Simulation summary

Calculations on CsBiBr4 (space group P4/nbm, no. 125) with HSE06 yield a calculated band-gap energy of 2.28 eV.
With anisotropic Eliashberg theory in PBEsol, we obtain for TiAs (titanium arsenide) (space group Fm-3m, no. 225) a T_c (aniso. Eliashberg) of 6.7 K.
With r²SCAN+rVV10, we obtain for HgMnS2 (space group P-4m2, no. 115) a largest local moment of 4.11 μB, a net magnetization of 0.00 T and an energy of the lowest non-ferromagnetic order relative to the ferromagnetic state of -105 meV per magnetic atom.
With r2SCAN, we obtain for ThCuPO (space group R-3m, no. 166) a magnetic moment per atom of 0.00 μB per atom.
With r²SCAN, of the electrons alone, at long wavelengths, we obtain for K2LiGaF6 (space group P4/mmm, no. 123) a refractive index n of 1.450 and a birefringence of 0.000.
Calculations on Y4N2Te3 (space group C2/m, no. 12) with r2SCAN yield a mass per unit volume of 5.57 g cm⁻³, an energy above the convex hull of competing phases of 46 meV/atom and an E_coh per atom of 5.43 eV per atom.
With r²SCAN with independent particles and optB86b-vdW's gap, where absorption reaches 1 per μm, we obtain for α-germanium telluride (remark: by direct transitions alone, 0.21 eV above the indirect gap) a photon energy at which the absorption coefficient reaches 1 μm⁻¹ of 0.74 eV.
Calculations on Th2Si(P2O7)3 (space group P2_1, no. 4) with r2SCAN yield a volume of 13.8 A^3/atom.
With r2SCAN, we obtain for GaGeP (space group Pmn2_1, no. 31) an energy separation between the highest and second-highest valence bands at the VBM k-point of 0.80 eV, a smallest vertical gap to the next band up among states near the conduction band edge of 0.00 eV, a smallest separation ΔE_min to the next band for near-edge hole states of 0.23 eV, an energy separation between the CBM and the opposite-spin conduction band edge of 0.00 eV, a splitting between the spin-up and spin-down valence band maxima of 0.00 eV and a mean effective mass m* of the heavier charge carrier of 0.23 mₑ.
With r²SCAN+rVV10, we obtain for ZnSnSb2 (space group I-42d) a volume of 31.1 A^3/atom.
Calculations on Cs2Pb2ClF5 (space group Imm2, no. 44) with r²SCAN+rVV10 (remark: without LO-TO splitting) yield a maximum zone-center phonon frequency (no LO-TO splitting) of 399 cm-1.
Calculations on ZnWO4 (zinc tungstate) (space group P2/c, no. 13) with r²SCAN+D4 yield a calculated band-gap energy of 3.29 eV.